* Cu_ad on free-standing ML phosphorene: r²SCAN+rVV10 (remark: such values missed their lab check) (1+/0) level relative to the valence band maximum 0.50 eV, (1+/0) level's depth below the conduction band minimum 0.53 eV, charge-state transition energy E(+1/0) on the absolute vacuum scale -4.70 eV, (0/1-) level relative to the valence band maximum 1.09 eV, (0/1-) level's depth below the conduction band minimum -0.06 eV, charge-state transition energy E(0/-1) on the absolute vacuum scale -4.11 eV
* O on Se's site in free-standing monolayer SnSe (puckered): DFT-HSE06 (remark: an unsure charge correction; such values missed their lab check) (2+/0) level relative to the valence band maximum -0.20 eV, (2+/0) level's depth below the conduction band minimum 1.80 eV, charge-state transition energy E(+2/0) on the absolute vacuum scale -4.97 eV
* C (Fd-3m), interstitial Pt: r²SCAN with HSE06 band edges (remark: a lower state may be missing; spin-orbit coupling matters here, and is left out; less sure for a partly filled d or f shell; an unsure finite-size correction; the host's gap may be too narrow; not converged with the cell's size) (2+/1+) level relative to the valence band maximum 0.65 eV, (2+/1+) level's depth below the conduction band minimum 4.65 eV
* wurtzite beryllium oxide (P6₃mc), As_Be: r²SCAN with HSE06 band edges (remark: an unsure finite-size correction; a charge may not be stable; the host's gap may be too narrow) (3+/2+) level relative to the valence band maximum 2.92 eV, (3+/2+) level's depth below the conduction band minimum 6.65 eV, (2+/1+) level relative to the valence band maximum 2.97 eV, (2+/1+) level's depth below the conduction band minimum 6.59 eV
* cubic yttria, Auᵢ: DFT-HSE06 (remark: a lower state may be missing; spin-orbit coupling matters here, and is left out; the carriers may be the host's own; less sure for a partly filled d or f shell; a charge may not be stable; an unsure finite-size correction; the host's gap may be too narrow; this method missed its lab check) (5+/4+) level relative to the valence band maximum 0.01 eV, (5+/4+) level's depth below the conduction band minimum 5.64 eV
* S-substitutional F in freestanding ML GaS: rev-vdW-DF2 (remark: such values missed their lab check) (1+/0) level relative to the valence band maximum 1.32 eV, (1+/0) level's depth below the conduction band minimum 1.11 eV, charge-state transition energy E(+1/0) on the absolute vacuum scale -5.13 eV, (0/1-) level relative to the valence band maximum 1.70 eV, (0/1-) level's depth below the conduction band minimum 0.73 eV, charge-state transition energy E(0/-1) on the absolute vacuum scale -4.75 eV
* monoclinic hafnia, P_O, O sublattice position coordinated by 3 Hf atoms, mean separation 2.08 Å, total spin magnetization 0 μB (charge state +1), 1 μB (charge state 0): DD-r²SCAN (remark: it has rearranged away from the named sites; one charge is never the lowest (negative U)) (1+/0) level relative to the valence band maximum 4.08 eV, (1+/0) level's depth below the conduction band minimum 2.50 eV
* monoclinic zirconium dioxide (P2₁/c), Ir_Zr, most stable configuration of each charge state: DD-r²SCAN (remark: not checked against measurements) (0/1-) level relative to the valence band maximum 3.00 eV, pressure coefficient of the (0/-1) transition level relative to the valence band maximum 17 meV/GPa, pressure dependence of the (0/-1) level depth below E_C, d(E_C − E_T)/dP -15 meV/GPa
* IGZO (InGaZnO₄) (P2/m), N_O-Al_Ga associate, cation-ordered phase, lowest-total-energy configuration at each defect charge: DD-r²SCAN (remark: the pair may not be bound; its two charges lie on unlike sites or axes; not checked against measurements) (0/1-) level relative to the valence band maximum 2.98 eV, pressure coefficient of the (0/-1) transition level relative to the valence band maximum -5 meV/GPa, pressure dependence of the (0/-1) level depth below E_C, d(E_C − E_T)/dP 28 meV/GPa
* α-quartz silica (P3₂21), Li_Si: DFT-HSE06 (remark: the host's gap may be too narrow) (2-/3-) level relative to the valence band maximum 4.60 eV, (2-/3-) level's depth below the conduction band minimum 3.21 eV
* zinc-blende GaP (F-43m), Tc on Ga's site, net spin 0 μB at charge 0 and 1 μB at charge -1: DFT-r2SCAN (remark: this method missed its lab check) (0/1-) level relative to the valence band maximum 1.45 eV, (0/1-) level's depth below the conduction band minimum 0.40 eV
* gallium nitride (GaN), Ba_Ga: r²SCAN with HSE06 band edges (remark: the host's gap may be too narrow; this method missed its lab check) (1+/0) level relative to the valence band maximum 0.68 eV, (1+/0) level's depth below the conduction band minimum 2.54 eV, (0/1-) level relative to the valence band maximum 1.20 eV, (0/1-) level's depth below the conduction band minimum 2.02 eV
* MgO (Fm-3m), P on O's site, net spin 1 μB at charge +4 and 0 μB at charge +3: HISS (remark: it has rearranged away from the named sites; one charge is never the lowest (negative U); an unsure charge correction; this method missed its lab check) (4+/3+) level relative to the valence band maximum 1.83 eV, (4+/3+) level's depth below the conduction band minimum 5.98 eV
* added Sn atom in organosilicate glass (SiCOH), methyl-to-silicon ratio 2:3, ground-state site in each structural model, averaged over models: r²SCAN+rVV10 on r²SCAN geometries (remark: not checked against measurements; the glass is a bond-switching model) (2+/1+) level relative to the valence band maximum 1.92 eV, (1+/0) level relative to the valence band maximum 2.84 eV
* aluminum antimonide (AlSb), Nᵢ: DFT-HSE06 (remark: a lower state may be missing; spin-orbit coupling matters here, and is left out; this method missed its lab check) (0/1-) level relative to the valence band maximum 0.74 eV, (0/1-) level's depth below the conduction band minimum 1.01 eV, (1-/3-) level relative to the valence band maximum 1.06 eV, (1-/3-) level's depth below the conduction band minimum 0.70 eV
* bixbyite indium(III) oxide, Agᵢ: DD-RSH-CAM (remark: a lower state may be missing; less sure for a partly filled d or f shell; the carriers may be the host's own; a charge may not be stable; the host's gap may be too wide; this method missed its lab check) (3+/2+) level relative to the valence band maximum 0.90 eV, (3+/2+) level's depth below the conduction band minimum 2.78 eV